Calculated properties

Task: estimate the PBEsol+DMFT result for the (110) surface plane of Ni$_{4}$Cu (space group I4/m) (3.9 Å film).
Answer: largest long-lived d-shell local moment in the paramagnetic state 0.713 μB, max. d-shell μ$_{inst}$ 1.024 μB and quasiparticle mass renormalization 3.921

Q: What does PBEsol give for the point defect Rb$_\text{i}^{×}$ in RbTlClBr (space group P4/mmm) (32-atom cell) (remark: doubtful: the moment doesn't fit the electron count, so bands are partly filled on this k-mesh)?
A: The total spin moment m$_{s}$ of the cell is 0.750 μB and the maximum spin magnetic moment on a single atom is 0.070 μB.

Task: estimate the MACE-MPA-0 (machine-learned potential) result for Si$_{4}$C (space group I4$_{1}$/amd) (remark: doubtful: it relaxed to a cell whose proportions differ from the given one's by over 8%).
Answer: E$_{form}$ 0.19 eV atom⁻¹

Task: estimate the HSE06 result for the (100) surface of Ca4Zn3In (space group I4/mmm) (7.8 Å film) (remark: doubtful: it includes the strain energy of another functional's geometry).
Answer: surface energy 0.72 J m⁻²